formula & space group & system & functional & remark & ΔEf [eV/atom] \\
\hline
Cu4Au5 & I4/mmm & - & PBEsol & - & -0.03 \\
Ga3AlP4S12Se4 & P1 & - & r²SCAN & - & -0.53 \\
GaAlNb6C2 & Amm2 & - & PET-OMat-S (machine-learned potential) & - & -0.49 \\
HgCd3MgTe5 & Cm & - & rMS-RPBEl & doubtful: it includes the strain energy of another functional's geometry & -0.50 \\
NbTe5 & Cmcm & free-standing 2D crystal, 1 ML & SCAN+rVV10 & doubtful: it includes the strain energy of another functional's geometry & -0.16 \\
Al4InSb5 & I-4m2 & - & PBEsol & - & -0.10 \\
Sc2YLaO8 & Cm & - & r²SCAN-L & doubtful: it includes the strain energy of another functional's geometry & -3.04 \\
Sn2CsBr5 & I4/mcm & - & vdW-DF-cx & - & -1.43 \\
CaLaNiCu & Amm2 & - & rev-vdW-DF2 & doubtful: it includes the strain energy of another functional's geometry & -0.23 \\
ZrHf2Mn2S8 & C2 & - & PBEsol & - & -1.22 \\
Ga3AlPt4Ti4Li4 & I4mm & - & TM & doubtful: it includes the strain energy of another functional's geometry & -0.50 \\
RhZrGe & Pnma & - & LDA & doubtful: it includes the strain energy of another functional's geometry & -0.99 \\
Al4GaIn3Sb7As & Pm & - & PBEsol & - & -0.10 \\
Cs2SiH6 & Fm-3m & - & HSE06 & - & -0.23 \\
Ga6AlBN4As4 & P1 & - & PET-OMat-S (machine-learned potential) & - & -0.17 \\
AgCo4Se8 & F-43m & - & PBEsol & - & -0.29 \\
Zn2Pd9W & P4/mmm & - & r²SCAN+SOC & - & -0.26 \\
GaInLa2O6 & C2/m & - & rVV10 & doubtful: it includes the strain energy of another functional's geometry & -2.75 \\
Pd8SbTe2 & C2/m & - & PBEsol & - & -0.34 \\
MoVS4 & C2/m & sheet, 1 layer & r²SCAN+D3(BJ) & - & -0.95 \\
Ga3In3SeTe5 & Cm & - & PBEsol+D3(BJ) & doubtful: it includes the strain energy of another functional's geometry & -0.25 \\
Hf2STe3 & C2/m & free-standing 2D crystal, 1 ML & HSE06+D3(BJ) & doubtful: it includes the strain energy of another functional's geometry & -1.02 \\
U2SO3Cl4 & R3m & - & r²SCAN+D3(BJ) & - & -2.23 \\
Ga2CoY2 & C2/m & - & PET-OMat-S (machine-learned potential) & - & -0.55 \\
In4CuAu & P4/mmm & - & HSE06 & doubtful: it includes the strain energy of another functional's geometry & -0.16 \\
Tl2SeSO4F2 & Pm & - & r²SCAN & - & -1.34 \\
GaInS3 & P6_1 & - & SCAN+rVV10 & doubtful: it includes the strain energy of another functional's geometry & -0.80 \\
Al5Ni4Ru & P4/mmm & - & OFR2 & doubtful: it includes the strain energy of another functional's geometry & -0.66 \\
CuAg3Pb2Te6 & P1 & - & r²SCAN & - & -0.12 \\
NiSrBaO4 & Cmcm & - & r²SCAN-L & doubtful: it includes the strain energy of another functional's geometry & -2.10 \\
Zr4C2O & C2/m & - & mBEEF & doubtful: it includes the strain energy of another functional's geometry & -1.42 \\
SnHf2Se5Te & Cm & free-standing 2D crystal, 1 ML & MS-PBEl & doubtful: it includes the strain energy of another functional's geometry & -0.92 \\